Computed values

With HSE06 hybrid DFT, we obtain for a defect pair of a vacancy on the O sublattice and Ga at the Sn position (V<sub>O</sub>–Ga<sub>Sn</sub>) in rutile SnO<sub>2</sub> (charge +2, spin 1/2, about Cs symmetry, nucleus: Sn with 6 O at 2.05 to 2.11 Å, 4.7 Å from the atom with the most spin, mean of 2 alike) (remark: the isotropic part lacks core polarization) an A(¹¹⁹Sn) principal value (smallest in magnitude) of 16.9 MHz, an intermediate-magnitude principal value of the ¹¹⁹Sn hyperfine tensor of 21.1 MHz and a principal ¹¹⁹Sn hyperfine coupling constant of largest magnitude of 21.2 MHz.